clean Ru(0001), ordered monolayer of the thiol C6H6S (R-SH → RS* + ½ H2, R = phenyl), areal density 3.97 nm⁻², 2-molecule supercell | r2SCAN+rVV10 on rev-vdW-DF2 geometries (remark: this kind of calculation missed its lab check; such changes were mostly too negative) | change in work function on coating -2.11 eV
clean Cu(100), ordered monolayer of the amine C4H11N (R-NH2 → RNH2*, R = butyl), areal density 4.51 nm⁻², 2-molecule supercell | BEEF-vdW on rev-vdW-DF2 geometries (remark: this kind of calculation missed its lab check; such changes were mostly too negative; not every molecule is bonded to the surface) | change in work function on coating -1.72 eV